Simulation summary

Q: What does DD-PBE0 on HSE06 geometries give for a substitutional Ca impurity at the Al site in wurtzite AlN [P63mc] (charge 0, spin 1/2, about Cs symmetry, nucleus: Ca with 5 N at 2.18 to 2.91 Å, part of the defect, 2.22 Å from the atom with the most spin)?
A: The quadrupole coupling eQVzz/h of ⁴³Ca is -4.01 MHz and the net spin on the atom (in its Voronoi cell) is 0.047 electrons.